Simulation summary

crystal & case & theory & remark & share of the named motion in the band [%] \\
\hline
Q³ α-cristobalite SiO₂(101) surface (4.9 SiOH nm⁻²) & band of the torsion of OH bonded to Ru (mixed with the torsion of OH bonded to Si; one mode per cell) at the reacting site after the step O-Ru(C5H5)* + H2O → O-Ru(OH)* + CpH (earlier: RuCp2 binds at O-H and loses Cp as CpH), 1.6 nm² supercell & r2SCAN+rVV10 & the product may have lower forms; less sure, as it couples to atoms that were held & 60 \\